Simulation summary

HSE06 predicts that AgCuCdSiSe4 in I-4 (+3.6% uniaxial strain along [110]) has a theoretical E_gap of 1.23 eV.

GW (G0W0@r2SCAN) gives Li5PS in P4/mmm a theoretical E_gap of 2.75 eV.

HSE06 predicts that Ba2Ca2GaSn in P-1 has a theoretical E_gap of 0.00 eV.

rev-vdW-DF2 predicts that Sr2Ag3In in Cm has a theoretical E_gap of 0.00 eV.

HSE06 gives NiPtCu8 in P4/m (+1.6% biaxial strain in the (001) plane, other dimensions held) a theoretical E_gap of 0.00 eV.

HSE06 gives Ag4BrCl3 in Amm2 a theoretical E_gap of 2.41 eV.

HSE03 gives Sr2TaNO3 in Cmcm (-3.6% biaxial strain in the (010) plane) a theoretical E_gap of 1.58 eV.

r²SCAN predicts that Ba2TlVO6 in I4/m (remark: doubtful) has a theoretical E_gap of 1.74 eV.